First-principles data

| Formula | System | Method | Remark | Stable charge state q for E$_F$ anywhere in the Al$_{0.25}$Ga$_{0.75}$N band gap [e] |
|---|---|---|---|---|
| an N dangling bond (backed by two Ga and one Al) with O in place of the N near the interface of Si3N4 on the polar faces of Al0.25Ga0.75N | 1.1 Å into the Al0.25Ga0.75N from interface 2, the N face, (000-1), of Al0.25Ga0.75N against Si3N4 | HSE06 hybrid DFT | one site in one model; shallow levels aren't counted | 0.00 |